Computed values

1. Cr<sub>2</sub>Si<sub>6</sub>W [Fmmm, no. 69]: DFT-r2SCAN shear modulus G 191.2 GPa, modulus of elasticity 444 GPa